DFT results

- CuAu-ordered AlCuSe2: SCAN+rVV10 calculated E_gap 1.17 eV [expt.: AlCuSe2 (chalcopyrite, I-42d): band gap 2.67 eV]
- Cd3ZnBa (space group I4mm, #107), on the lattice of BaZnIn3: HISS calculated E_gap 0.00 eV
- Si4Ge3C (space group Cm): LDA mean density of states in a window of roughly ±0.4 eV centred on EF 0.090 states/eV per atom
- karelianite (V2O3), -1% biaxial strain in the (10-10) plane: r2SCAN magnetic moment per atom 0.80 μ_B/atom
- Pd2Tl3 (space group P-3m1): HSE12s (remark: without LO-TO splitting) highest phonon wavenumber at q = 0 (without LO–TO splitting) 137 1/cm
- HfS2 (space group P63mc): LDA lowest optical-branch frequency at the BZ center (negative for an imaginary mode) 18.01 1/cm
- RuMo (space group P2_1/m, #11): r2SCAN mean density of states in a window of roughly ±0.2 eV centred on EF 1.008 states/eV per atom, direction-averaged ωp 7.438 eV, directionally averaged resistivity–mean free path product 5.472 10⁻¹⁶ Ω m²
- Nb4Rh (space group R-3m): optB86b-vdW mean atomic volume 17.1 Å^3/atom
- CaRhP (space group P63/mmc), on the lattice of CaAuP: LDA mean density of states in a window of roughly ±0.2 eV centred on EF 0.716 states/eV per atom, max. atomic spin moment ms 0.000 μ_B
- tetragonal FeSi2, +2% uniaxial strain along [001]: HSE06 (remark: without LO-TO splitting) highest phonon wavenumber at q = 0 (without LO–TO splitting) 544 1/cm
- BiPtMgLi (space group F-43m, #216): PBEsol mean density of states in a window of roughly ±0.2 eV centred on EF 0.216 states/eV per atom, mean Fermi velocity ⟨vF⟩ 6.358 10⁵ m/s, Voigt–Reuss–Hill shear modulus 23.45 GPa, modulus of elasticity (Hill average) 64.25 GPa, elastic modulus C11 97.08 GPa, elastic modulus C12 74.96 GPa
- PtSnTiS6 (space group R3, #146), +2.4% biaxial strain in the (0001) plane, other dimensions held: LDA (remark: doubtful: the cells may differ in a second way, such as a distortion that only some of them made, so their differences needn't come from the stated change) energy difference ΔE with respect to the unstrained lattice 10.11 meV per atom